Computed values

clean Ru(0001) surface, reaction HfCl4 → HfCl3* + Cl* at a full inhibitor layer of diethyl disulfide (bound by Et2S2 → 2 C2H5S*; 2.5 per nm²), slab cell with a surface area of 1.57 nm² by optB88-vdW//r²SCAN+rVV10 (remark: not checked against measurements; the inhibitors move aside, over an unknown barrier) → reaction energy (from the separated reactants to the adsorbed products) -1.10 eV
clean (100) surface of TiN, reaction Mo(PhEt)2 → Mo(PhEt)* + PhEt* (Mo(PhEt)2 = bis(ethylbenzene)molybdenum), slab cell with a surface area of 1.16 nm² by r²SCAN+rVV10 (remark: not checked against measurements; a structure isn't fully relaxed) → reaction energy (from the separated reactants to the adsorbed products) -2.25 eV
loss of the cyclic CH₂CHCHCHCHCH ligand from adsorbed Ir(cyclo-CH₂CHCHCHCHCH) to the Ir(111) surface, leaving Ir* by rev-vdW-DF2 (remark: this method puts whole depositions too far uphill) → reaction energy (each species adsorbed separately) 0.10 eV
cyclo[C(CH₂CH₃)(O)CHCHCHCH](ad) → C5H4Et(ad) + O(ad) on molybdenum (110) by r²SCAN+rVV10//rev-vdW-DF2 (remark: not checked against measurements) → reaction energy (each species adsorbed separately) -1.63 eV
elementary step C₂H₅* → CH₃* + CH₂* on θ-CuAl₂(001) with Al termination by rev-vdW-DF2 (remark: not checked against measurements) → reaction energy (each species adsorbed separately) -0.41 eV
splitting of Ta(C₂H₄)Br₄* into TaBr₄* and C₂H₄* on the Al₃Ta(110) surface with aluminum as the outermost layer by RPBE//rev-vdW-DF2 (remark: this method puts whole depositions too far uphill) → reaction energy (each species adsorbed separately) -0.75 eV
a-Al₂O₃ with a surface OH coverage of 7.2 per nm², reaction O-H* + MoCl5 → O-MoCl4* + HCl at a full inhibitor layer of butyltrihydroxysilane (bound by Si(nBu)(OH)3 + OH* → SiC4H11O3* + H2O; 3.6 per nm²), less one molecule per cell,, slab cell with a surface area of 1.11 nm² by rev-vdW-DF2//r²SCAN+rVV10 (remark: not checked against measurements; a product has no bond to the surface, and might desorb; one patch of a glass that a learned potential made; the reference layer relaxed to a lower form; the separated products may be too high; the slab has a lower form) → reaction energy (from the separated reactants to the separated products) -1.08 eV
a-SiO₂ with a surface OH coverage of 4.1 per nm², reaction O-H* + Ru(PhEt)(Et-chd) → O-Ru(PhEt)(Et-chd·H)* (Ru(PhEt)(Et-chd) = (1-ethyl-1,4-cyclohexadiene)(ethylbenzene)ruthenium) at a full inhibitor layer of (dimethylamino)trimethylsilane (bound by SiMe3(NMe2) + H* → SiC3H9* + C2H7N; 2.8 per nm²), slab cell with a surface area of 1.45 nm² by rev-vdW-DF2//r²SCAN+rVV10 (remark: not checked against measurements; a spectator ligand has slipped on or left its metal; one patch of a glass that a learned potential made; the slab has a lower form) → reaction energy (from the separated reactants to the adsorbed products) 2.46 eV